DFT results

We ran r2SCAN on an In atom (bonded to 6 O; 3.51 Å from the defect) at an O vacancy holding one H (charge -1; as H on metal; the missing O was bonded to 2 In and 1 Zn; nearest metals In at 2.0 Å, In at 2.1 Å, Zn at 2.7 Å, Zn at 3.5 Å and In at 3.6 Å) in amorphous InGaZnO4 of low density (5.53 g/cm³) (remark: such values missed their lab check, which had only other elements; a learned potential made the glass; it may ionize in a larger cell; metals trap two of the electrons, and in HSE06 such forms are almost never as stable as charge +1) and found that its ¹¹⁵In NMR quadrupolar coupling parameter C_Q is -154 MHz and its asymmetry parameter η of the electric field gradient tensor is 0.54.